DFT results

| Formula | Case | Functional | Remark | Result |
|---|---|---|---|---|
| Ga-doped 4H-SiC (P6₃mc, 3.0×10²¹ cm⁻³, 6.25% of C sites substituted) | periodic array of neutral dopants, site beside 4 Si (hexagonal), at the undoped r2SCAN lattice, site symmetry 3m, no spin-orbit coupling | LAK on r2SCAN geometries | not checked against measurements; another form is close in energy, and other methods may prefer it; the valence band edge is ill-defined | calculated mean energy of the second-lowest majority-spin impurity band in the gap (above the valence band edge) 1.58 eV; calculated bottom of the second-lowest majority-spin impurity band in the gap (above the valence band edge) 0.62 eV; calculated top of the second-lowest majority-spin impurity band in the gap (above the valence band edge) 2.37 eV; filling of the second-lowest majority-spin impurity band in the gap 80 %; share on Ga of the second-lowest majority-spin impurity band in the gap 36 %; projected weight on the gallium dopant's neighbours of the second-lowest majority-spin impurity band in the band gap 31 % |
| the reaction CH3N* → CH2N* + H* on Si-terminated NbSi2(10-12) | - | harmonic transition-state theory on rev-vdW-DF2 | this method missed its lab check on barriers; the surface itself rearranges | 200 °C forward rate constant, log10(k/s⁻¹) 4.7; 300 °C forward rate constant, log10(k/s⁻¹) 6.2; 400 °C forward rate constant, log10(k/s⁻¹) 7.2; lg(k_rev/s⁻¹) at 300 °C, site-normalised, unit coverages 7.2 |
| Si3N4 | recoiling N atom, β-Si3N4 structure, off the threefold axes, bonded to 3 Si, 182-atom cell at 0 K, kicked along [-0.28 -0.4 0.68 1], 27° from pointing at a bonded neighbour, on a line that passes 0.5 Å from the N atom 2.8 Å ahead, one trajectory after a recoil of 27.1 eV | r2SCAN meta-GGA | not checked against measurements | trajectory maximum of E_pot − E_pot(perfect crystal) 20.25 eV |
| CH3NC(CH3)N* → CH3CNCH3* + N* on the Sc/Si-terminated ScSi(010) surface (lattice constants c < a < b) | - | harmonic transition-state theory on r2SCAN+rVV10//rev-vdW-DF2 | the same calculation in rev-vdW-DF2 missed its lab check on barriers; the program warned about an electronic state | 200 °C forward rate constant, log10(k/s⁻¹) 1.1; 300 °C forward rate constant, log10(k/s⁻¹) 3.0; 400 °C forward rate constant, log10(k/s⁻¹) 4.3; lg(k_rev/s⁻¹) at 300 °C, site-normalised, unit coverages 8.6 |